compound, case, method, remark, electric quadrupole coupling constant C_Q of the O-17 nucleus [MHz], EFG asymmetry parameter η
a-In–Ga–Zn–O with cation ratio In:Ga:Zn = 4:1:1, "O atom (bonded to 3 In and 1 Zn; 3.53 Å from the defect) at interstitial H (charge -1; as H on metal; nearest metals Zn at 1.6 Å, In at 1.9 Å, Ga at 2.8 Å, In at 2.9 Å and Ga at 3.0 Å)", r²SCAN, such values missed their lab check; a learned potential made the glass; usually not the lowest form at this charge; includes a lasting rearrangement of the glass, -2.17, 0.28